First-principles data

tetragonal Ta₂Si₃C₅ (space group I4̄m2), -0.8% (001) biaxial strain | DFT-PBEsol | N(E) within ~0.2 eV of EF 0.421 states/eV per atom | E(ε) − E(0) 1.477 meV per atom | mean biaxial stress (tension positive) -2.621 GPa
NbN (space group Fm-3m), on the lattice of HfN | DFT-PBEsol | N(E) within ~0.2 eV of EF 0.560 states/eV per atom | mean magnitude of the group velocity on the Fermi surface 7.546 10⁵ m/s
Heusler MnFe₂Al | DFT (LDA) (remark: not the ground state; doubtful) | N(E) within ~0.2 eV of EF 0.614 states/eV per atom | spin polarization near the Fermi level 86.42 %
cubic LaIn₃ (space group Pm3̄m) | r2SCAN+D3(BJ) | N(E) within ~0.2 eV of EF 0.501 states/eV per atom | mean magnitude of the group velocity on the Fermi surface 6.134 10⁵ m/s | Voigt–Reuss–Hill shear modulus 32.86 GPa | Hill Young's modulus EH 82.97 GPa | elastic stiffness constant C11 98.58 GPa | elastic stiffness constant C12 38.04 GPa
Ga2BC2 (space group I4/mmm) | DFT-PBE | N(E) within ~0.2 eV of EF 0.150 states/eV per atom
Mg2Ni3P (space group R-3m), +1.5% uniaxial strain along [0001] | DFT-PBEsol | N(E) within ~0.2 eV of EF 0.498 states/eV per atom | E(ε) − E(0) 2.107 meV per atom | σ_uniaxial (tensile > 0) 3.685 GPa
orthorhombic AgAu₂ (space group Immm), -4.5% (001) biaxial strain | DFT-PBE | N(E) within ~0.2 eV of EF 0.289 states/eV per atom
rhombohedral SiNbCN (space group R3m) | optB88-vdW | N(E) within ~0.2 eV of EF 0.157 states/eV per atom | mean magnitude of the group velocity on the Fermi surface 4.666 10⁵ m/s
tetragonal Ca₂NbSnO₆ (space group I4/m), pressure: 7.5 GPa | SCAN | N(E) within ~0.2 eV of EF 0.771 states/eV per atom
MoCoIr (space group Imma) | DFT-r2SCAN | N(E) within ~0.2 eV of EF 0.991 states/eV per atom | spin polarization near the Fermi level -23.86 % | highest spin moment of any atom 1.573 μB
TiF (space group Fm-3m), at 10 GPa | DFT-r2SCAN | N(E) within ~0.2 eV of EF 0.977 states/eV per atom
tetragonal Ba₂BiNbO₆ (space group P4/mmm), pressure: 2.5 GPa | DFT (LDA) | N(E) within ~0.2 eV of EF 0.135 states/eV per atom
tetragonal WNi (space group P4/mmm), +1.6% equibiaxial strain in (001), other strain components zero | DFT-PBEsol | N(E) within ~0.2 eV of EF 0.898 states/eV per atom | mean magnitude of the group velocity on the Fermi surface 4.124 10⁵ m/s | E(ε) − E(0) 12.88 meV per atom | mean biaxial stress (tension positive) 9.844 GPa
TaNbC (space group P3m1) | DFT-PBEsol | N(E) within ~0.2 eV of EF 0.308 states/eV per atom | mean magnitude of the group velocity on the Fermi surface 3.436 10⁵ m/s | direction-averaged Drude plasma frequency 3.004 eV | intraband plasma frequency ωp (E ∥ ab) 2.908 eV | bulk resistivity × MFP, directional mean 26.79 10⁻¹⁶ Ω m² | bulk resistivity × MFP, basal plane 28.26 10⁻¹⁶ Ω m²
tetragonal La₂Pt₃Pd₃ (space group P4̄m2), +2% (100) biaxial strain | DFT (LDA) (remark: doubtful) | N(E) within ~0.2 eV of EF 0.465 states/eV per atom
tetragonal V₂O₅ (space group I4/mmm), in the unit cell of Ta₂O₅ | DFT-PBE | N(E) within ~0.2 eV of EF 0.370 states/eV per atom | highest spin moment of any atom 0.220 μB